When threefold-coordinated oxygen vacancy adjacent to Sc in HfO2 at Δμ(O) = −1 eV is calculated with VASP (HSE06 single points, Freysoldt), the energy depth of the first captured electron is 1.75 eV, the E_rel (first electron) is 1.19 eV, the effective Hubbard U of the defect is 0.645 eV and the EB is 0.917 eV.